When NaPb₂O₆I in Fm-3m is calculated with optB88-vdW (remark: doubtful: it includes the strain energy of another functional's geometry), the formation energy is -0.98 eV/atom. When the yttrium scandium indium nitride YSc₂InN₄ in P2/m is calculated with WC (remark: doubtful: it includes the strain energy of another functional's geometry), the formation energy is -1.44 eV/atom. We ran PET-MAD-S 1.6 (machine-learned potential) on Ti₄NbC₂N₃ in R3m and found that its formation energy is -1.51 eV/atom. When the scandium copper indium oxide ScCu₃In₂O₆ in C2/m is calculated with SevenNet-0+D3(BJ) (machine-learned potential), the formation energy is -1.58 eV/atom. When the indium gallium scandium nitride InGaSc₂N₄ in P3m1 (P3m1 order with 30% unlike pairs) is calculated with RPBE (remark: doubtful: it includes the strain energy of another functional's geometry), the formation energy is -0.72 eV/atom. When the europium strontium oxide EuSrO₂ in P4/mmm is calculated with PBE, the formation energy is -2.73 eV/atom. We ran r²SCAN on the tungsten titanium vanadium sulfide WTi₂VS₈ in Cmm2 and found that its formation energy is -1.02 eV/atom. We ran LDA on Sn₃Pb₅Se₇Te in Pm (remark: doubtful: it includes the strain energy of another functional's geometry) and found that its formation energy is -0.44 eV/atom. When CuZn in R-3m is calculated with PET-OMAD-S (machine-learned potential), the formation energy is -0.08 eV/atom. As measured, CuZn (β′, Pm-3m) has a formation enthalpy of -23.45 kJ/mol (298 K). We ran AM05 on Zr2W3N5 in I4/mmm (remark: doubtful: it includes the strain energy of another functional's geometry) and found that its formation energy is -0.84 eV/atom. We ran LDA on Sb₄SeTe₅ in Cm (remark: doubtful: it includes the strain energy of another functional's geometry) and found that its formation energy is -0.08 eV/atom. We ran PBE on Nb₆PtPd intermetallic in P4/mmm and found that its formation energy is -0.21 eV/atom. We ran PET-MAD-S 1.6 (machine-learned potential) on Cd₄SeTe₃ in R-3m and found that its formation energy is -0.46 eV/atom. When the gallium indium arsenide Ga₇InAs₈ in Pm is calculated with r²SCAN, the formation energy is -0.43 eV/atom. We ran PBE on Ga₅P₄As in R3m and found that its formation energy is -0.40 eV/atom. When PtPdTe₂Se₂ in Pm is calculated with LAK (remark: doubtful: it includes the strain energy of another functional's geometry), the formation energy is -0.24 eV/atom. We ran PBE on Mg2ZrGeO6 in R3 and found that its formation energy is -2.66 eV/atom. When PbZn3Se2Te2 in Pm is calculated with SevenNet-l3i5 (machine-learned potential), the formation energy is -0.49 eV/atom. When TlAl₂CP in P4mm is calculated with LDA, the formation energy is 0.12 eV/atom. When the tin tantalum oxide Sn₂Ta₂O₇ in Fd-3m is calculated with PBE, the formation energy is -2.23 eV/atom. When Pr₂CrSbAs in P6₃/mmc is calculated with PBE, the formation energy is -0.77 eV/atom. When the magnesium tin oxide MgSnO₂ in P4mm is calculated with PBE+D3 (remark: doubtful: it includes the strain energy of another functional's geometry), the formation energy is -1.79 eV/atom. When Al₃NSb₂ in P3m1 is calculated with TPSS (remark: doubtful: it includes the strain energy of another functional's geometry), the formation energy is 0.02 eV/atom. We ran PBE on BaMg₂FeCu₈ intermetallic in P6₃/mmc and found that its formation energy is 0.00 eV/atom.